DFT-LDA run on ZnCd5Se3Te2S (space group #6) (remark: doubtful: it includes the strain energy of another functional's geometry) finished: E_mix (ref. ZnCd5Se3Te3 and ZnCd5Se3S3, both Pm) = 4.429 meV per atom